1. NiFe$_2$Co (P-6m2, hexagonal): MEAM (force field) (remark: without LO-TO splitting) ω$_{max}$(Γ) 298 cm-1
2. 33R-SiC (R3m, rhombohedral), -1.5% uniaxial strain along [11-20]: r2SCAN meta-GGA hole conductivity effective mass (directional harmonic mean) 0.676 m0, energy relative to the unstrained structure 3.769 meV/atom, uniaxial stress (tension positive) -7.804 GPa; vs measured: unstrained SiC (phase not stated): hole mass = 1 m_e
3. MoReS$_2$Se$_2$, isolated sheet: DFT-LDA calculated VBM–CBM gap 0.00 eV
4. Sc$_2$PtPdBi$_2$ (R3m, rhombohedral): DFT (PBE) (remark: doubtful) elastic tensor component C$_{44}$ 34.67 GPa, Poisson's ratio (Voigt–Reuss–Hill average) 0.321, polycrystalline longitudinal elastic wave velocity v$_l$ 3.849 km s⁻¹, isotropic aggregate V$_S$ 1.976 km s⁻¹, Θ$_D$ (elastic) 230.4 K